DFT results

When MgCuZn (space group Pm) is calculated with WC, the D(E) averaged from about 0.2 eV below to about 0.2 eV above EF is 0.232 states/eV per atom.

When DyAg3Ga2 (space group P6/mmm) is calculated with MACE-MPA-0 (machine-learned potential), the cell volume per atom is 19.8 Å^3/atom.

We ran r2SCAN+D3(BJ) on AlAsSiSe (space group P3m1) and found that its a-axis length is 3.711 angstrom, its theoretical density is 3.637 g/cc and its mean nearest-neighbour distance is 2.408 angstrom.

We ran r2SCAN on CsHgBiBr3Cl3 (space group P1) (remark: doubtful) and found that its hole effective mass mh* harmonically averaged over directions is 7.840 mₑ.

When BaSrCu2 (space group P4/mmm) is calculated with LDA, the ΔEf is 0.22 eV atom⁻¹.

When Hf3NbAl2 (space group C2/m) is calculated with r2SCAN, the D(E) averaged from about 0.4 eV below to about 0.4 eV above EF is 0.756 states/eV per atom.

We ran r2SCAN+D3(BJ) on 3R-MoSSe (space group R3m) (+1.5% (0001) biaxial strain, out-of-plane dimension fixed) and found that its calculated minimum vertical band gap is 1.526 eV.

We ran r2SCAN on Zr2GaSi2 (space group C2/c) and found that its electron-phonon resistivity at 300 K is 40.4 μΩ-cm.

When Mo3Co (space group Pm-3n) is calculated with HSE06 (remark: doubtful), the lowest q = 0 optical phonon frequency ν_opt (minus sign if imaginary) is -200.4 cm-1.

When Nb2MoAlC2 (space group P63mc) is calculated with rev-vdW-DF2, the cell volume per atom is 13.0 Å^3/atom.

When NaBiSTe (space group R3m) is calculated with r2SCAN, the cell volume per atom is 28.3 Å^3/atom.

We ran r2SCAN on AlVO4 (space group Cmcm) and found that its hole effective mass mh* harmonically averaged over directions is 1.935 mₑ and its highest phonon frequency at q = 0 for the cell used in the calculation is 998.1 cm-1.